Calculated properties

Q: What does r²SCAN give for VK$_{6}$SbTe$_{3}$ [P6$_{3}$mc]?
A: The theoretical minimum direct energy gap is 0.81 eV.

Q: What does GGA-PBE give for carbon dioxide [I-42d]?
A: The net magnetic moment μ is 0.0 μ_B/atom.

Q: What does GGA-PBE give for lanthanum digermanide [P6/mmm]?
A: The ρ is 6.43 g/cc, the signed distance to the hull of all other phases (positive above) is 39 meV per atom, the E$_{coh}$ is 4.55 eV atom⁻¹ and the Fermi-level density of states is 0.70 per eV per atom.
In the lab, LaGe2 (α-ThSi2 type, I41/amd) shows a density of 7.059 g/cm³ (pycnometric).

Task: estimate the G₀W₀@r2SCAN result for Li2HgSc2Te5 [R3m] (start: r²SCAN).
Answer: minimum direct gap from r²SCAN-based G₀W₀ 1.87 eV and lowest direct bandgap relative to the fundamental bandgap (one-shot GW from r2SCAN) 0.68 eV

Task: estimate the r²SCAN result for monoclinic TiCoNa2O4 [Pc].
Answer: maximum local moment m$_{max}$ 2.40 μB, saturation magnetization 0.00 T and ferromagnetic stabilization energy relative to the lowest competing magnetic order -7.1 meV per magnetic atom

Q: What does GGA-PBE give for Ti5NbCo2 [P-4m2]?
A: The net magnetic moment μ is 0.0 μ_B/atom.

Q: What does HSE give for Mo$_{2}$TaAgS$_{6}$ [Cm]?
A: The E$_{form}$ is -0.9 eV atom⁻¹.

Task: estimate the GGA-PBE result for Bi$_{2}$Pb$_{3}$Ca$_{8}$Cs$_{2}$ [I4/mmm].
Answer: theoretical band gap E$_{g}$ 0.8 eV

Q: What does r2SCAN+U give for FeBrF$_{2}$ [P4/nmm]?
A: The cell volume per atom is 20 A^3/atom.

Task: estimate the r2SCAN+D4 result for I2O5 [Cc].
Answer: ρ 4.87 g/cc
As measured, I2O5 (P21/c) has a density of 4.98 g/cm³ (298 K).

Task: estimate the r2SCAN+rVV10 result for Mg$_{2}$Cd$_{2}$O$_{5}$H$_{2}$ [P-3m1].
Answer: shear modulus 57 GPa and Young's modulus E 142 GPa

Q: What does r²SCAN give for HgSrCs$_{2}$F$_{6}$ [Fm-3m]?
A: The cell volume per atom is 20 A^3/atom.

Task: estimate the r2SCAN+U+rVV10 result for orthorhombic MnKO2 [Pmmn].
Answer: maximum local moment m$_{max}$ 3.31 μB, saturation magnetization 0.00 T and ferromagnetic stabilization energy relative to the lowest competing magnetic order -57 meV per magnetic atom

Task: estimate the HSE result for CsLiF2 [C2/c].
Answer: theoretical minimum direct energy gap 8.76 eV

Task: estimate the diffusion Monte Carlo on cohesion (with LDA's fixed nodes, against r2SCAN) result for MgAl2O4 spinel [Fd-3m].
Answer: diffusion Monte Carlo correction to the cohesive energy -0.07 eV atom⁻¹

Task: estimate the GGA-PBE result for Ni$_{3}$Te$_{4}$ [Fd-3m].
Answer: E$_{form}$ -0.2 eV atom⁻¹